DFT results

formula & space group & system & theory & mean outward displacement of first-shell atoms from the defect site [angstrom] & greatest distance moved by any host atom [angstrom] \\
\hline
Nb2RuPt & P4/mmm & neutral Nb-on-Pt antisite, 32-atom cell & DFT-r2SCAN & 0.073 & 0.288 \\
Ru2CoSn & Fm-3m & neutral Ru-on-Sn antisite, 32-atom cell & DFT-PBEsol & -0.094 & 0.341 \\
V2Mo8Ge3Si3 & C2 & neutral vacant Mo site (9-fold site), 32-atom supercell & DFT-r2SCAN & -0.054 & 0.234 \\
CdZnSSe & Pmc2_1 & neutral vacant Zn site, 32-atom supercell & DFT-PBEsol & -0.103 & 0.238 \\
SnSSe & P3m1 & neutral S-on-Sn antisite (next to 6 Se), 24-atom cell & r²SCAN+rVV10 & -0.087 & 0.091 \\
GeSi2N4 & Pm & neutral vacant N site (site 2 of 8), 28-atom supercell & DFT (LDA) & -0.076 & 0.415 \\
ScNbB2 & Pmn2_1 & neutral vacant B site (site 2 of 2), 32-atom supercell & DFT-PBE & 0.226 & 0.230 \\
Ta3NbSi4C8 & I-4m2 & neutral vacant Ta site (site 2 of 2), 32-atom supercell & DFT-PBEsol & 0.095 & 0.100 \\
tetragonal spinel zinc orthotitanate & - & neutral Zn-on-Ti antisite, 28-atom supercell & DFT-PBE & 0.095 & 0.140 \\
Hf2SnSiO8 & I-4m2 & neutral vacant Sn site, 48-atom supercell & DFT-r2SCAN & 0.054 & 0.191 \\
Hf3Zr2N5 & Immm & neutral N vacancy (site 3 of 3), 30-atom cell & DFT-PBEsol & 0.046 & 0.072 \\
In2GaAs2Sb & P3m1 & neutral As-on-Sb antisite, 24-atom supercell & DFT-PBEsol & -0.122 & 0.162 \\
WMoS3Te & P3m1 & neutral Mo-on-W antisite, 24-atom supercell & PBE+D3(BJ) & -0.004 & 0.010 \\
InGa2Al3As2P4 & P1 & neutral Ga-on-Al antisite (site 2 of 3), 36-atom supercell & DFT-PBEsol & -0.002 & 0.008 \\
gamma-gallium selenide & - & neutral Se-on-Ga antisite (site 2 of 2), -1% biaxial strain in the (0001) plane, 28-atom supercell & PBE+D3(BJ) & 0.197 & 0.335 \\
Sb4Se3Te3 & P-1 & neutral vacant Sb site (next to 4 Se and 2 Te), 30-atom supercell & PBE+D3(BJ) & -0.005 & 0.432 \\